| compound | space group | case | functional | remark | result |
|---|---|---|---|---|---|
| anti-CdI2-type CTa₂ | - | (112̄0) surface plane, 6.2 Å thick film | DFT-r2SCAN | - | density of states within about 0.2 eV of the Fermi level 0.875 states/eV per atom |
| Zr₂TiN (zirconium titanium nitride) | P6₃/mmc | - | DFT (LDA) | - | density of states within about 0.2 eV of the Fermi level 0.981 states/eV per atom |
| Fe-Rh compound Fe₅Rh | C2/m | (100) surface plane, 4.3 Å thick film | r2SCAN+rVV10 | - | density of states within about 0.2 eV of the Fermi level 0.908 states/eV per atom; spin polarisation near the Fermi level -71.63 %; largest spin moment on one atom 3.269 μB |
| Sr-Au-Ag-Zn compound SrAu₂AgZn₂ | P3̄m1 | (101̄0) surface plane, 11.6 Å thick film | optB88-vdW | doubtful | density of states within about 0.2 eV of the Fermi level 0.416 states/eV per atom |
| Sc-Mn-Al compound ScMn₂Al₅ | I4/mmm | - | DFT-PBEsol | - | density of states within about 0.2 eV of the Fermi level 0.422 states/eV per atom; spin polarisation near the Fermi level -18.47 %; shear modulus (Hill average) 87.35 GPa; Young's modulus (Hill average) 208.7 GPa; elastic constant C11 214.8 GPa; elastic constant C12 78.63 GPa |
| WCo5Al4 | P4/mmm | (110) surface, 7.8 Å film | DFT-PBEsol | - | density of states within about 0.2 eV of the Fermi level 0.774 states/eV per atom |
| Ti-Ta-W compound TiTa₂W₄ | C2/m | (001) surface plane, 14.2 Å thick film | DFT-r2SCAN | - | density of states within about 0.2 eV of the Fermi level 0.723 states/eV per atom |
| Ba-Zn-Ga compound BaZnGa | P6₃/mmc | (112̄0) surface plane, 6.5 Å thick film | DFT-r2SCAN | doubtful | density of states within about 0.2 eV of the Fermi level 0.652 states/eV per atom |
| YZrPSe | R3m | - | mBEEF | - | density of states within about 0.2 eV of the Fermi level 0.285 states/eV per atom; mean Fermi velocity 3.441 10⁵ m/s |
| Zr-Ru-Ni compound Zr₅Ru₄Ni | P4/mmm | (101) surface plane, 9.5 Å thick film | DFT-HSE06 | doubtful | density of states within about 0.2 eV of the Fermi level 0.514 states/eV per atom |
| Ta2CN | P-6m2 | (11-20) surface, 6.0 Å film | DFT (LDA) | - | density of states within about 0.2 eV of the Fermi level 0.616 states/eV per atom |
| Hf₂NbMoC₄ (hafnium niobium molybdenum carbide) | R3m | (112̄0) surface plane, 6.4 Å thick film | DFT-PBEsol | - | density of states within about 0.2 eV of the Fermi level 0.440 states/eV per atom |